DFT results

AsTeS2 (P1), germanium-on-arsenic substitution by r2SCAN+rVV10, against HSE06's band edges -> depth of the defect's deepest level from the nearer band edge 0.61 eV, defect donor level below the conduction band edge 0.98 eV, acceptor transition level of the dopant relative to the valence-band maximum 0.61 eV
Ba2GeO4 (Pna21), interstitial Cl by r2SCAN, against HSE06's band edges -> depth of the defect's deepest level from the nearer band edge 2.10 eV, acceptor transition level relative to the valence band maximum 2.10 eV
BiAs3O6 (P-1), germanium-on-arsenic substitution by r2SCAN+rVV10, against HSE06's band edges (remark: relaxed again to an a axis 8% shorter than its try's) -> depth of the defect's deepest level from the nearer band edge 1.88 eV, defect donor level below the conduction band edge 1.91 eV, acceptor transition level relative to the valence band maximum 1.88 eV
ordered AlSb0.5As0.5 (P-4m2), zirconium-on-aluminum substitution by r2SCAN+rVV10, against HSE06's band edges -> depth of the defect's deepest level from the nearer band edge 0.39 eV, depth of the Zr donor level below the CBM 0.39 eV
Li3Cu3Zn2Al6SeS13 (P2), phosphorus-on-sulfur substitution by r2SCAN, against HSE06's band edges -> depth of the defect's deepest level from the nearer band edge 0.51 eV, acceptor transition level of the dopant relative to the valence-band maximum 0.51 eV
ordered Ge0.75Si0.25O2 (Cmmm), copper interstitial by r2SCAN, against HSE06's band edges -> depth of the defect's deepest level from the nearer band edge 1.98 eV
Mg6Pd5HfBr36 (P321), lithium-on-magnesium substitution by r2SCAN+rVV10, against HSE06's band edges -> depth of the defect's deepest level from the nearer band edge 0.96 eV, acceptor transition level relative to the valence band maximum 0.96 eV
Hg2CdSe3 (Cc), interstitial H by a hydrogen-like model (on r2SCAN+rVV10's band mass) (remark: a hydrogen-like estimate) -> depth of the defect's deepest level from the nearer band edge 0.00 eV, defect donor level below the conduction band edge 0.00 eV
CsTl(SeH)2 (I4/m), As on Se's site by r2SCAN+rVV10, against HSE06's band edges -> depth of the defect's deepest level from the nearer band edge 0.91 eV, defect donor level below the conduction band edge 0.91 eV, acceptor transition level of the dopant relative to the valence-band maximum 1.64 eV
ZnGaSnSb3 (Imm2), aluminum-on-tin substitution by a hydrogen-like model (on r2SCAN+rVV10's band mass) (remark: a hydrogen-like estimate) -> depth of the defect's deepest level from the nearer band edge 0.01 eV, ionisation energy of the Al acceptor (E_A − E_VBM) 0.01 eV
In7Te10 (R32), antimony-on-tellurium substitution by r2SCAN+rVV10, against HSE06's band edges -> depth of the defect's deepest level from the nearer band edge 0.67 eV, defect donor level below the conduction band edge 0.67 eV, acceptor transition level relative to the valence band maximum 1.16 eV, defect capture barrier E_b (classical) 0.98 eV, acceptor-related photoluminescence band maximum ħω_max 0.94 eV
GeSe2 (Fdd2), As on Se's site by r2SCAN+rVV10, against HSE06's band edges -> depth of the defect's deepest level from the nearer band edge 0.96 eV, defect donor level below the conduction band edge 1.52 eV, acceptor transition level of the dopant relative to the valence-band maximum 1.65 eV
c-boron arsenide, germanium-on-arsenic substitution by a hydrogen-like model (on r2SCAN's band mass) (remark: a hydrogen-like estimate) -> depth of the defect's deepest level from the nearer band edge 0.07 eV, ionisation energy of the Ge acceptor (E_A − E_VBM) 0.07 eV
chalcopyrite silver aluminum selenide, beryllium-on-aluminum substitution by r2SCAN, against HSE06's band edges -> depth of the defect's deepest level from the nearer band edge 0.40 eV, acceptor transition level relative to the valence band maximum 0.40 eV
ordered Cd0.5Zn0.5Te (Pna2_1), hydrogen interstitial by r2SCAN+rVV10, against HSE06's band edges -> depth of the defect's deepest level from the nearer band edge 0.95 eV, defect donor level below the conduction band edge 0.97 eV, acceptor transition level relative to the valence band maximum 0.95 eV, E_f(H_i⁺, E_F = E_VBM) 1.20 eV
ordered In0.5Ga0.25Al0.25P (P222_1), silicon-on-phosphorus substitution by r2SCAN+rVV10, against HSE06's band edges -> depth of the defect's deepest level from the nearer band edge 0.26 eV, acceptor transition level relative to the valence band maximum 0.26 eV, defect capture barrier E_b (classical) 7.55 eV, acceptor-related photoluminescence band maximum ħω_max 1.91 eV